First-principles data

hydroxylated ZrO₂(1̄11) in the monoclinic phase, with 4.5 bridging OH/nm², reaction [C2H3O2]* + HfCl4 → Cl* + [C2H3O2]HfCl3* at a full inhibitor layer of acetic acid (bound by AcOH + OH* → C2H3O2* + H2O; 4.5 per nm²), less one molecule per cell,, A = 1.33 nm² per cell; r²SCAN+rVV10 (remark: an unconfirmed saddle); TS bond length of the reacting Hf–O pair: 2.23 Å; TS bond length of the reacting Cl–Zr pair: 3.65 Å; TS bond length of the reacting Hf–Cl pair: 2.47 Å; TS bond length of the reacting O–Zr pair: 2.94 Å
a-HfO₂ with a surface OH coverage of 6.7 per nm², reaction [C5H7O2]* + HfCpCl3 → Cl* + [C5H7O2]Hf(C5H5)Cl2* (HfCpCl3 = trichloro(cyclopentadienyl)hafnium) at a full inhibitor layer of acetylacetone (enol) (bound by Hacac + OH* → C5H7O2* + H2O; 3.3 per nm²), less one molecule per cell,, A = 1.19 nm² per cell; r²SCAN+rVV10 (remark: an unconfirmed saddle; one patch of a glass that a learned potential made); shorter forming-or-breaking Hf-O distance at the TS: 2.82 Å; reacting Hf-O distance at the transition state (longer of two): 2.90 Å; shorter forming-or-breaking Cl-Hf distance at the TS: 2.36 Å; reacting Cl-Hf distance at the transition state (longer of two): 3.97 Å
Ru (0001), bare, reaction [C6H5O]* + Hf(NMe2)4 → NMe2* + [C6H5O]Hf(NMe2)3* (Hf(NMe2)4 = tetrakis(dimethylamido)hafnium) at a full inhibitor layer of phenol (bound by phenol → C6H5O* + ½ H2; 2.5 per nm²), A = 1.57 nm² per cell; r²SCAN+rVV10 (remark: an unconfirmed saddle); TS bond length of the reacting Hf–O pair: 2.12 Å; TS bond length of the reacting Hf–N pair: 3.15 Å; TS bond length of the reacting N–Ru pair: 2.10 Å
bare Cu(111), reaction [C3H7O]* + HfCp(NMe2)3 → NMe2* + [C3H7O]Hf(C5H5)(NMe2)2 (HfCp(NMe2)3 = (cyclopentadienyl)tris(dimethylamido)hafnium) at a full inhibitor layer of isopropanol (bound by iPrOH → C3H7O* + ½ H2; 3.4 per nm²), 1.48 nm² cell; r²SCAN+rVV10 (remark: an unconfirmed saddle); TS bond length of the reacting Hf–O pair: 2.04 Å; TS bond length of the reacting Hf–N pair: 2.40 Å; TS bond length of the reacting N–Cu pair: 2.55 Å